| crystal | case | functional | remark | site fraction with stable q = +2 [%] | site fraction with stable q = 0 [%] |
|---|---|---|---|---|---|
| oxygen vacancy in 1:1:1 amorphous In-Sn-Zn oxide (In:Sn:Zn cation ratio) | 23 sampled electron trap sites, E<sub>F</sub> at the CBM | HSE | a learned potential made the glass; not checked against measurements | 78 | 22 |